BaBF₅ (Pmn2₁), +1.5% biaxial strain in the (001) plane / HSE06 / computed VBM–CBM gap: 9.7 eV
Ti₃Ni₃Ge₂Si (Imm2), on the lattice of Ti3Pt3Ge2Si / LMBJ / computed VBM–CBM gap: 0.5 eV
GeSi₂ (P3̄m1), -1.2% biaxial strain in the (0001) plane / HSE06 / computed VBM–CBM gap: 0.7 eV
Sr2Ba2Mg2P2BiSb (Cm) / PBEsol / computed VBM–CBM gap: 0.5 eV
LuRu (Pm3̄m) / r2SCAN / computed VBM–CBM gap: 0.0 eV
ordered Sr₀.₅Ca₀.₅O (P3̄m1), P-3m1 order with 38% unlike pairs / HSE06 / computed VBM–CBM gap: 4.6 eV
C₈H₄As₂ (P2₁/c), at 4 GPa / r²SCAN+D3(BJ) / computed VBM–CBM gap: 0.8 eV
ilmenite NiTiO3 (R-3), at 4 GPa / HSE06 / computed VBM–CBM gap: 4.0 eV